ωB97M-V/SMD//B3LYP-D4 gives the second intermediate in the aqueous cleavage of the Hf-O bond of Hf(OH)3-OY(OH)2(H2O) (a cluster model of doped or mixed HfO2) by H3PO4 (3 further explicit waters, etchant at 1 mol/L, a path on which the metal first binds the new group; at this point: with the bond whole and a new group other than water on the metal) a Wiberg bond order between the central Hf and the leaving O of 0.25, a q_IAO(central Hf) of 1.73 e and an IAO charge on the leaving O of -0.68 e. RPBE//rev-vdW-DF2 gives the reaction SiH3Cl* → SiH2Cl* + H* on Si-terminated tetragonal MoSi2(112) precovered with 5.6 I per nm² (1.24 nm² cell) (remark: the surface itself rearranges; the layer rearranges into a higher form than its reference, and a lower one may exist; an adsorbed state may be short-lived; the search may have missed a lower arrangement of the layer) a reverse activation energy relative to the separately adsorbed products of 1.08 eV. transition-state theory on r2SCAN+rVV10 predicts that the reaction O-Co(MeCp)* + H2O → O-Co(OH)* + MeCpH (co-reactant's ligand exchange; following O-H* + Co(MeCp)2 → O-Co(MeCp)* + MeCpH; the grafted Co is bonded to one O and one OH of the surface) on α-cristobalite SiO2(101) terminated by 4.9 non-geminal single silanol groups per nm² (1.63 nm² cell) (remark: this method missed its lab check on barriers; a higher saddle may lie on the way; a spin crossing wasn't calculated; the products lie above the transition state; the reference surface relaxed to a lower form) has a log10 of the reaction rate per free site in s⁻¹ from the gas at 1 Torr and 100 °C of -2.1, a log10 of the reaction rate per free site in s⁻¹ from the gas at 1 Torr and 200 °C of -1.4, a log10 of the reaction rate per free site in s⁻¹ from the gas at 1 Torr and 300 °C of -0.9, a log10 of the reaction rate per free site in s⁻¹ from the gas at 1 Torr and 400 °C of -0.5, a log₁₀ of the first-order rate constant for reaction from the adsorbed state, in s⁻¹, at 100 °C of -0.9 and a log₁₀ of the first-order rate constant for reaction from the adsorbed state, in s⁻¹, at 200 °C of 2.0. RPBE on rescaled rev-vdW-DF2 geometries predicts that one Hf atom filling a single Ni vacancy 1.6 Å beneath the Ni/Si-terminated (010) facet of NiSi (axes b < a < c, Hf relaxes off the site) (remark: the same calculation in rev-vdW-DF2 missed its lab check on pure metals; metastable, as a structure with a displaced host atom lies lower) has a Hf_Ni defect formation energy (μ_Hf from solid Hf, μ_Ni from ferromagnetic bulk Ni) of 0.63 eV and a seg. energy (ref. like site at depth 5.0 Å, negative favors this site) of -1.45 eV. harmonic transition-state theory on r2SCAN+rVV10//rev-vdW-DF2 predicts that the step CH3NCH* → CH3N* + CH* on the θ phase of CuAl2, (101) facet, Al/Cu-terminated (remark: the same calculation in rev-vdW-DF2 missed its lab check on barriers; a lower path, on which other bonds change too, may exist) has a log10(kf/s⁻¹) at 200 °C of -4.4, a log10(kf/s⁻¹) at 300 °C of -1.4 and a log10(kf/s⁻¹) at 400 °C of 0.7. r²SCAN gives vacancy-mediated titanium diffusion in AlSc in Pm-3m, no. 221 (on Al's site, paired with a vacancy of Al) (remark: this method missed its lab check; the whole cell distorts, so it may depend on the cell's size; an upper bound) an activation energy of diffusion at a fixed vacancy concentration of 3.01 eV. r2SCAN+rVV10//rev-vdW-DF2 gives the reaction HCHO* → CH2* + O* on Ir(111) precovered with 7.8 Cl per nm² (1.03 nm² cell) (remark: not checked against measurements; the layer rearranges into a higher form than its reference, and a lower one may exist; an adsorbed state may be short-lived; the search may have missed a lower arrangement of the layer) a ΔEr (each adsorbed species calculated separately) of 0.74 eV. optB86b-vdW on r2SCAN geometries predicts that vacancy-mediated tin diffusion in WC (tungsten carbide) in P-6m2, no. 187 (on C's site, paired with a vacancy of C) (remark: the same calculation in r2SCAN missed its lab check; an upper bound) has an activation energy of diffusion at a fixed vacancy concentration of 3.31 eV. r²SCAN predicts that Mg at the coincidence interface of Ru(0001) with bcc Ta(110) (most stable site, one solute atom per 0.76 nm², matched at 6:5 surface cells, rotated by 19.5°, Ta strained by 0.2% and -1.8%) (remark: an idealized interface, with no sites tried inside the Ta) has a nearest Ru neighbour distance from the Mg solute of 2.63 angstrom, a q_Bader of the Mg solute of 1.60 e and a Voronoi cell volume of the Mg solute of 14.2 Å³. r²SCAN gives a Zn atom (bonded to 4 O; 3.17 Å from the defect) at an O vacancy with one H 2.6 Å away (charge -1; as H on metal; the missing O was bonded to 3 In; the metals nearest to the vacant site are In at 1.9 Å, In at 2.2 Å, In at 2.3 Å, In at 2.9 Å and Zn at 3.2 Å) in amorphous oxide with a metal composition of In:Ga:Zn = 10:1:1 (remark: not checked against measurements; a learned potential made the glass; it may ionize in a larger cell; metals trap two of the electrons, and in HSE06 such forms are almost never as stable as charge +1; without the cell's charged background, about 0.2 eV higher per unit of positive charge; with the core hole its sign may differ) a Zn 1s XPS binding energy shift (initial-state approximation) referenced to the mean of all Zn sites in the defect-free film of -0.20 eV and a ΔEB(Zn 1s, initial state) with respect to the same site in the defect-free cell of -0.03 eV. PBEsol on r2SCAN+rVV10 geometries gives a slab model of the orthorhombic Pca21 Hf0.5Zr0.5O2 (100) surface (free-standing, 6 cation layers) (polar axis c, Hf and Zr in alternate planes, 1×2 cell, bare, doped with 2 Sc for Hf and 1 O vacancy per 51 Å² cell, dopants in the middle layers) (remark: not checked against measurements; the doped film is only metastable; includes a rearrangement of a face) a ΔE_sol for host + bixbyite Sc2O3 → Sc-doped host + monoclinic HfO2 of 0.511 eV per Sc. HSE gives germanium at the aluminum position in α-alumina in R-3c, no. 167 (net spin 1 μB at charge -2 and 0 μB at charge -3) (remark: one charge is never the lowest (negative U); such values missed their lab check) a ΔE_rel at q = -2, initial geometry q = -3 of 1.63 eV, a dimensionless Huang–Rhys coupling constant S for the defect relaxing in charge state -2 from its charge -3 geometry of 36, an effective phonon energy ħΩ in charge state -2, along the -2/-3 configuration coordinate of 38 meV, a ΔE_rel at q = -3, initial geometry q = -2 of 1.65 eV, a dimensionless Huang–Rhys coupling constant S for the defect relaxing in charge state -3 from its charge -2 geometry of 35 and an effective phonon energy ħΩ in charge state -3, along the -2/-3 configuration coordinate of 40 meV. PBE0-D3(BJ) on r2SCAN+rVV10 geometries predicts that the reaction La-O + NH3 → La-NH2 + H-O of one molecule with one La-O bond in La2Si2O7 (amorphous) (at one 2.16 Å bond picked for a low transition state and for a low product, with the attacked La bonded to 6 O, and the leaving O to 3 La at angles of 127° and 138° to the bond) (remark: the same calculation in r2SCAN+rVV10 missed its lab check on reaction energies; a learned potential made the glass; other bonds change too; the search is unsure in glasses with a metal; the attacked bond doesn't fully break) has a net reaction energy E_rxn (reference: molecule in vacuum and empty glass matrix, negative values favorable) of -0.36 eV. r2SCAN+rVV10 predicts that F/W(100) with 7.5 F atoms nm⁻² adsorbed on the originally clean surface (0.80 nm² cell) (remark: r2SCAN+rVV10's magnetism here may be an artefact; this method missed its lab check on level shifts) has a work function Φ of 6.10 eV and a work function shift with respect to the unmodified surface of 1.67 eV. rev-vdW-DF2 gives *NH3 → *NH2 + *H on C6H6*-precovered Mo(321), 1.2 C6H6* nm⁻² (1.67 nm² cell) (remark: this method missed its lab check on clean surfaces' barriers; the clean surface's cell may differ in width) a TS energy shift, covered minus clean surface, gas-referenced of 0.06 eV. DD-PBE0 on HSE06 geometries predicts that sulfur at the oxygen position adjacent to tungsten at the hafnium position in baddeleyite-type hafnium oxide (charge 0, spin 1, on the O site with 3 Hf at a mean 2.08 Å, about C1 symmetry, nucleus: S with 1 W at 2.28 Å and 2 Hf at 2.39 to 2.53 Å, part of the defect, 2.28 Å from the atom with the most spin) (remark: the isotropic part lacks core polarization) has an isotropic component of the sulfur-33 hyperfine interaction of -5.32 MHz and a ³³S anisotropic hf interaction constant b (A_parallel = a_iso + 2b) of -1.43 MHz. PBEsol ΔSCF on r2SCAN+rVV10 geometries gives an N atom (in a molecule with no bond to the surface; bonded to 2 C and Hf; accepting an H bond from N; one of 4 alike) of intact adsorbed Hf(NEtMe)4 on β-Si3N4(0001) surface with 6.0 NH2 and 6.0 NH groups per nm² (coverage 0.67 per nm²) (remark: its lab check passed, but had no case like this) a N 1s BE (vs. E_vac of the adsorbate-free surface, one-point calibration to experiment) of 402.25 eV and an EB(N 1s) − EB(substrate N 1s) of 1.70 eV. r²SCAN gives tetragonal P42/nmc ZrO2 with Ba and Mo substituting 3.12% and 3.12% of the cations, respectively (stress-free, one quasi-random Zr30BaMoO64 cell) (remark: the same calculation in r2SCAN+rVV10 missed its lab check) an εr^S (static, mean) of 47.2, a lowest principal static κ at fixed strain of 20.5, an ε2^S (static, ε1^S ≤ ε2^S ≤ ε3^S, principal values) of 57.1 and a largest principal static dielectric constant at fixed strain of 64.0. HSE06 on r2SCAN+rVV10 geometries gives the nonpolar orthorhombic Pbcn polymorph of HfO2 at an Ti cation fraction of 6.25% (clamped to the polar phase's (001) plane at +2% biaxial strain, in its own lowest orientation, one quasi-random Hf30Ti2O64 cell) (remark: not checked against measurements) a film energy relative to the polar orthorhombic phase (Pca2_1) film of 42.1 meV per formula unit. r2SCAN+rVV10//rev-vdW-DF2 gives the H-transfer step from adsorbed CH3CNH to the Pt(111) surface, CH3CNH* → CH2CNH* + H* (remark: the same calculation in rev-vdW-DF2 missed its lab check) a transition-state energy relative to the adsorbed reactant of 1.32 eV. r²SCAN gives Ar bound to the Si vacancy in TiSi2 (titanium disilicide) in Cmcm, no. 63 (the lowest of the inequivalent Si sites, Ar next to 4 Ti and 8 Si) an Ar LVM energy (lowest of 3 modes, fixed host) of 19 meV, an intermediate ħω of the three localized Ar modes in a rigid host lattice of 30 meV and a highest Ar vibrational frequency ħω in the rigid-lattice approximation of 30 meV. rev-vdW-DF2 gives one Sb atom filling a single Si vacancy 5.1 Å beneath the Si/Ti-terminated (0001) facet of Ti5Si3 a height of Sb relative to the top atomic plane of the clean surface of -5.09 angstrom, a displacement Δr of Sb from its nominal lattice site of 0.05 angstrom, a closest antimony–titanium contact distance of 2.65 angstrom, a closest antimony–silicon contact distance of 3.04 angstrom, a Bader charge on Sb of -1.36 e and a max. host atom displacement of 0.17 angstrom. HSE06 on r2SCAN geometries predicts that an H atom (neighbours Zn at 1.62 Å (which has 3 O), Zn at 1.73 Å (3 O); nearest O at 2.55 and 2.76 Å) at an O vacancy holding one H (charge 0; as H on metal; the missing O was bonded to 4 Zn; nearest metals Zn at 1.8 Å, Zn at 1.9 Å, Zn at 2.1 Å, Zn at 2.4 Å and Zn at 3.6 Å) in amorphous oxide of Ga and Zn in the atomic ratio 1:5 (remark: not checked against measurements; a learned potential made the glass; this form is never the stable one in HSE06) has a ¹H isotropic hyperfine coupling constant of 2.7 MHz, a ¹H hyperfine coupling tensor principal component (smallest in magnitude) of 1.4 MHz, a principal hyperfine parameter Aii of ¹H (second largest in magnitude) of 2.1 MHz and a largest-magnitude eigenvalue of the ¹H hyperfine matrix of 4.6 MHz. GGA-PBEsol gives a 6-atom Fe cluster on bare GaN(10-10) (unreacted with the surface) (remark: the same calculation in r2SCAN+rVV10 missed its lab check; a larger cell may hold a lower, longer shape; the flat form isn't level) an E_upright/heaped − E_flat of 0.16 eV. HSE predicts that Tc on Ge's site in rutile GeO2 in P42/mnm (net spin 2 μB at charge +1 and 3 μB at charge 0) (remark: such energies were too low in their lab check) has a vertical emission energy for radiative electron capture at charge state +1 of 1.58 eV, a vertical photoionization energy for electron emission from charge state 0 of 3.32 eV, a vertical photoluminescence energy for hole capture at charge 0 of 0.46 eV and an E_abs for hole photoemission to the valence band from q = +1 (vertical) of 2.19 eV. ωB97X-D3(BJ) predicts that the oxidative addition Ir(CH2CHCH2)(CO)3(g) + SiH4(g) → IrH(CH2CHCH2)(SiH3)(CO)3(g) has a 298 K reaction entropy at 1 bar of -131.4 J/(mol K) and a ΔZPVE from reactants to products of 8.3 kJ/mol. r2SCAN+rVV10 gives F/Nb(110) with 4.3 F atoms nm⁻² adsorbed on the originally clean surface (0.92 nm² cell) (remark: this method missed its lab check on level shifts) a work function Φ of 4.48 eV and a work function shift with respect to the unmodified surface of -0.21 eV. ωB97X-D3(BJ) gives the transition state for the gas-phase abstraction reaction IrH(PF3)4 + CH3 → Ir(PF3)4 + CH4 (doublet path) an unsigned imaginary frequency νi of 210 cm-1, a Hirshfeld fragment charge (first reactant) of -0.04 e and a net unpaired spin population on the atoms from the first reactant of 0.19. PBEsol on HSE06 geometries gives carbon at the nitrogen position adjacent to a boron vacancy defect in BN (boron nitride) in F-43m, no. 216 (charge -1, spin 1/2, about Cs symmetry, nucleus: B with 4 N at 1.50 to 1.58 Å, 1.5 Å from the atom with the most spin, mean of 2 alike) an isotropic ¹¹B hyperfine coupling constant of -9.39 MHz, a b(¹¹B) (A∥ = a + 2b) of 1.60 MHz, a nuclear quadrupole coupling constant of ¹¹B of -0.67 MHz and an atomic spin population (Voronoi partitioning) of -0.001 electrons. optB88-vdW//rev-vdW-DF2 gives MoBr3 adsorbed on Si-terminated Mo5Si3(110) (remark: the same calculation in rev-vdW-DF2 missed its lab check) an Ead (negative = bound) of -5.13 eV and a formation energy referenced to solid Mo and gas-phase HBr and H2 of -4.55 eV. r2SCAN+rVV10 predicts that a (111) superlattice of rock-salt MgO and ZnO (2 and 1 cation planes in turn, stress-free, space group P-3m1, pseudocubic axes a ≤ b ≤ c) (remark: not checked against measurements) has a lattice parameter a of 4.212 angstrom, a b-axis length of 4.212 angstrom, a cell length c of 4.212 angstrom, a formula unit volume Vfu of 18.68 Å³ and a maximum deviation of the cell angles from 90° of 0.1 degrees. r²SCAN gives a Ga atom (with a share of the trapped electrons; neighbours O at 1.89, 2.00 and 2.04 Å; nearest metal Ga at 2.83 Å; 1.51 Å from the defect) at an O vacancy (charge 0; the missing O was bonded to 4 Ga; nearest metals Ga at 1.5 Å, Ga at 2.0 Å, Ga at 2.3 Å, Ga at 2.4 Å and Ga at 3.3 Å) in amorphous oxide of In and Ga in the atomic ratio 1:5 (remark: a learned potential made the glass) a change in s-orbital occupation in the atomic sphere relative to the same atom in the defect-free structure of 0.18.